Crystal	Space group	System	Functional	Result
RbCdSbBr5Cl	P1	-	HSE06 hybrid DFT	calculated band gap 3.8 eV
SrCaGa2	-	(010) film, about 8 Å thick (on the ordered crystal's own axes), with Cd for the outermost Ca	r2SCAN meta-GGA	calculated band gap 0.0 eV
AlCuTe<sub>2</sub>	I-42d, No. 122	Nb<sub>Cu</sub> center, 1 of 8 replaced	r2SCAN meta-GGA	total spin moment m<sub>s</sub> of the cell 3.999 μB; largest atomic spin magnetic moment 2.149 μB
D022 Ni<sub>3</sub>Mo	-	-	DFT (PBEsol)	ΔE<sub>f</sub> -0.1 eV atom⁻¹
Zr<sub>5</sub>Si<sub>4</sub>	P6<sub>3</sub>/mcm, No. 193	V<sub>Zr</sub><sup>0</sup> center (7-fold site), simulation box of 36 atoms	DFT (PBEsol)	electronic DOS in a window of about ±0.4 eV centered on the Fermi energy 0.585 states/eV per atom
Ir<sub>8</sub>BaP<sub>4</sub> (110) surface	I4/m, No. 87	22.0 Å slab	r2SCAN meta-GGA	mean nearest-neighbor separation 2.353 Å; height difference between the highest and lowest nuclei in the film 20.19 Å; shortest nearest-neighbor distance 2.218 Å
Mg3Cd4S4Se3	P1	Bi substituting for S (next to 1 Cd and 3 Mg), 1 in 8	r2SCAN meta-GGA	lattice parameter a 4.242 Å; unit-cell edge length b 9.423 Å; c-axis length 10.24 Å; avg. dopant–NN distance (4 neighbors) 2.822 Å; atomic volume change ΔΩ/Ω<sub>0</sub> 3.384 %
Co<sub>2</sub>SrGeP	I4mm, No. 107	-	PBEsol+DMFT	maximum dynamically screened moment of a d shell in the paramagnetic state 0.121 μB; largest equal-time local magnetic moment of any d shell 1.390 μB; quasiparticle mass enhancement 1.239